C5RuSe5 in C2/c; r2SCAN+rVV10; shortest center-to-vertex distance in the Se coordination polyhedron: 1.676 angstrom; longest Se–neighbour distance in the first coordination sphere: 1.691 angstrom
Mn6S4SeTe in Cm; HSE06 (remark: not the ground state); shortest center-to-vertex distance in the Se coordination polyhedron: 2.573 angstrom; longest Se–neighbour distance in the first coordination sphere: 2.594 angstrom